DFT results

LDA predicts that SnGe2C3Si2 (space group P1) has an excess enthalpy over a mechanical mixture of I-4 SnGe5Si2 and I-4 SnC5Si2 of 81.97 meV/atom.